First-principles data

compound & space group & system & functional & mean distance to the nearest neighbour [Å] & distance between the film's outermost nuclei [Å] & shortest distance between two atoms [Å] \\
\hline
LaTaSi3 & P63/mmc & (11-20) surface, 12.4 Å film & r²SCAN & 2.556 & 11.76 & 2.349 \\
Sn2AsTe & R-3m & (11-20)-oriented surface, 6.3 Å thick film & r²SCAN & 2.877 & 4.133 & 2.786 \\